Computed values

According to MACE-MPA-0 (machine-learned potential), tetragonal CaGe2PdPt (space group I-4m2) has a G_VRH of 21.47 GPa, a Young's modulus (Voigt–Reuss–Hill average) of 59.46 GPa, a c11 of 125.7 GPa, a c12 of 43.92 GPa, a c13 of 80.21 GPa and a c33 of 125.1 GPa.